DFT results

| formula | space group | method | result |
|---|---|---|---|
| Mg<sub>4</sub>MnSe<sub>5</sub> | Cm | r²SCAN+rVV10 | elastic modulus c<sub>46</sub> 5.8 GPa |
| ZrTi<sub>2</sub>NiPd<sub>3</sub>As<sub>4</sub> | Pm | DFT-r2SCAN | elastic modulus c<sub>11</sub> 183 GPa; elastic modulus c<sub>12</sub> 104 GPa; elastic modulus c<sub>13</sub> 95.4 GPa; elastic modulus c<sub>22</sub> 194 GPa; elastic modulus c<sub>23</sub> 112 GPa; elastic modulus c<sub>33</sub> 254 GPa |
| aeschynite-type YCrWO<sub>6</sub> | - | r²SCAN+U | elastic modulus c<sub>44</sub> 96.7 GPa; elastic modulus c<sub>55</sub> 74.4 GPa; elastic modulus c<sub>66</sub> 115 GPa |
| Zr<sub>2</sub>Co<sub>2</sub>Ga | Immm | DFT-r2SCAN | elastic modulus c<sub>44</sub> 37.9 GPa; elastic modulus c<sub>55</sub> 60.0 GPa; elastic modulus c<sub>66</sub> 70.8 GPa |